DFT results

formula & symmetry & method & remark & m$_{h}$* (harmonic average over directions) [m0] \\
\hline
LiYAuTl & F-43m & TASK & doubtful: the gap is so narrow that the bands may be inverted & 0.198 \\